DFT results

We ran PET-OMAD-S (machine-learned potential) on GeSi₉ [I-4] (remark: without LO-TO splitting) and found that its maximum zone-center phonon frequency (no LO-TO splitting) is 499 cm^-1. We ran DFT (PBEsol) on Sr2PdCuN [P4/mmm] and found that its near-Fermi-level density of states (DOS, window half-width ≈ 0.2 eV) is 0.268 states/eV per atom, its isotropic shear modulus μ (Hill approximation) is 37.26 GPa, its E_Hill is 94.73 GPa, its second-order elastic constant C11 is 124.5 GPa, its second-order elastic constant C12 is 30.78 GPa and its second-order elastic constant C13 is 31.39 GPa.